First-principles data

Calculations on SrAlGaSe4 (Ama2) with MS2 (remark: doubtful: it includes the strain energy of another functional's geometry) yield an enthalpy of formation of -1.26 eV atom⁻¹.
With r2SCAN meta-GGA, we obtain for Ga1 N2 S1 Ti4 (P-6m2) an enthalpy of formation of -1.54 eV atom⁻¹.
Calculations on SnGeAs2 (I-42d) with vdW-DF3-opt1 yield an enthalpy of formation of 0.14 eV atom⁻¹.
With r2SCAN meta-GGA, we obtain for Cu1 In2 Li1 Se3 Te1 (Cm) an enthalpy of formation of -0.73 eV atom⁻¹.
Calculations on Hf2CB (P4/nmm) with DFT-LDA yield an enthalpy of formation of -0.73 eV atom⁻¹.
Calculations on Li2 Na1 Sb1 (Fm-3m) with vdW-DF-cx yield an enthalpy of formation of -0.61 eV atom⁻¹.
Calculations on Ge2 N1 Y4 (I4/mmm) with optB86b-vdW yield an enthalpy of formation of -1.12 eV atom⁻¹.
Calculations on C1 Ge8 Si1 (R3m) with r2SCAN meta-GGA yield an enthalpy of formation of 0.27 eV atom⁻¹.
With AM05, we obtain for Rh3PtB4 (C222) (remark: doubtful: it includes the strain energy of another functional's geometry) an enthalpy of formation of 0.07 eV atom⁻¹.
With r2SCAN meta-GGA, we obtain for As2 In2 K2 O1 (C2/m) an enthalpy of formation of -0.92 eV atom⁻¹.
With LAK, we obtain for IrPdCuAl (F-43m) (remark: doubtful: it includes the strain energy of another functional's geometry) an enthalpy of formation of -0.49 eV atom⁻¹.
With PET-OMat-S (machine-learned potential), we obtain for Cd1 Cl6 Cs1 Sb1 (P312) an enthalpy of formation of -1.42 eV atom⁻¹.
With HSE06 hybrid DFT, we obtain for Hf1 Ti2 Zn1 (I4/mmm) (remark: doubtful: it includes the strain energy of another functional's geometry) an enthalpy of formation of 0.01 eV atom⁻¹.
Calculations on As1 F1 Te1 (P3m1) with rVV10 (remark: doubtful: it relaxed to a cell whose proportions differ from the given one's by over 8%) yield an enthalpy of formation of -0.90 eV atom⁻¹.
Calculations on Al1 O2 S1 Y1 (P4mm) with DFT (PBEsol) yield an enthalpy of formation of -2.89 eV atom⁻¹.
With DFT (PBEsol), we obtain for NiAu4Li (P4/mmm) an enthalpy of formation of -0.14 eV atom⁻¹.
With DFT (PBEsol), we obtain for Cu1 Nb1 Ni1 (I4mm) an enthalpy of formation of -0.07 eV atom⁻¹.
With r2SCAN meta-GGA, we obtain for As1 Cu1 V1 (P4/nmm) an enthalpy of formation of -0.30 eV atom⁻¹.
With r2SCAN meta-GGA, we obtain for Ba1 Cu1 Sb1 (P-6m2) an enthalpy of formation of -0.83 eV atom⁻¹.
With DFT (PBEsol), we obtain for Hf1 N1 Nb2 (P4/nmm) an enthalpy of formation of -0.89 eV atom⁻¹.
With PET-MAD-S 1.6+D3(BJ) (machine-learned potential), we obtain for CdHg3Se4 (I-42m) an enthalpy of formation of -0.37 eV atom⁻¹.
Calculations on O1 Se1 Y1 (Cmce) with SevenNet-l3i5 (machine-learned potential) yield an enthalpy of formation of -2.53 eV atom⁻¹.
Calculations on ordered Hf<sub>0.5</sub>Zr<sub>1.5</sub>Pd (P4mm) with rev-vdW-DF2 (remark: doubtful: it includes the strain energy of another functional's geometry) yield an enthalpy of formation of -0.51 eV atom⁻¹.
Calculations on ordered Cd<sub>0.4</sub>Zn<sub>0.6</sub>Se<sub>0.6</sub>Te<sub>0.4</sub> (R3m) with DFT (PBEsol) yield an enthalpy of formation of -0.49 eV atom⁻¹.
Calculations on C2 Si1 Ti1 (Cm) with AM05 (remark: doubtful: it includes the strain energy of another functional's geometry) yield an enthalpy of formation of -0.05 eV atom⁻¹.
With r2SCAN meta-GGA, we obtain for ordered Pt<sub>2</sub>Si<sub>0.5</sub>Ge<sub>0.5</sub> (Imma) an enthalpy of formation of -0.45 eV atom⁻¹.
With MACE-MPA-0 (machine-learned potential), we obtain for Al1 Ir1 Mo1 (Imma) an enthalpy of formation of -0.29 eV atom⁻¹.
With PBEsol+SOC, we obtain for Ba1 La2 Mg3 (P4/mmm) (remark: doubtful: it includes the strain energy of another functional's geometry) an enthalpy of formation of -0.06 eV atom⁻¹.
With r2SCAN meta-GGA, we obtain for Ir2 O6 Sr1 (P-31m) an enthalpy of formation of -1.39 eV atom⁻¹.
With r²SCAN+D3(BJ), we obtain for Mo1 S3 Ta1 Te1 (P3m1) an enthalpy of formation of -0.87 eV atom⁻¹.
With DFT (PBEsol), we obtain for F2 Sr2 Te2 Zn1 (P-4m2) an enthalpy of formation of -2.29 eV atom⁻¹.
Calculations on Ba1 Pb3 Se4 (Cmmm) with DFT (PBEsol) yield an enthalpy of formation of -0.91 eV atom⁻¹.